[r²SCAN+rVV10] monoclinic AgAuPdSn (space group Pm), constrained to the AgCuPdSn lattice: N(E) within ~0.2 eV of EF = 0.326 states/eV per atom
[r2SCAN] Cu4V2O7 (space group C2221): magnetization M = 0.0 μ_B/atom